Computed values

compound & space group & system & theory & remark & result \\
\hline
HfNbTa2C4 & P2/m & - & r2SCAN & - & room-temperature resistivity 25.0 micro-ohm cm \\
Cs2BaCd2Se4 & C2/m, no. 12 & uniaxial strain ∥ [100]: +1.2% & PET-OMAD-S (machine-learned potential) & - & strain energy per atom 0.585 meV atom⁻¹; axial stress under uniaxial loading (tensile positive) 0.460 GPa \\
Zn2SeS & P-4m2, no. 115 & - & WC & - & enthalpy of mixing ΔH_mix from the F-43m end members ZnS and ZnSe 10.39 meV atom⁻¹ \\
YRhTe & F-43m, no. 216 & - & r2SCAN & - & hole effective mass mh* harmonically averaged over directions 0.155 mₑ \\
YAl2B2N5 & Imm2 & - & r2SCAN & - & average electron effective mass 0.42 mₑ \\
KOsF6 & R-3, no. 148 & - & PBEsol & without LO-TO splitting & highest-frequency Γ mode without LO–TO splitting 667 1/cm \\
VPdSb & F-43m, no. 216 & at 2.5 gigapascals & r2SCAN & - & atomic volume 19.3 A^3/atom \\
Li2Se & Fdd2, no. 43 & - & PBEsol & - & low-frequency dielectric constant 10.4 \\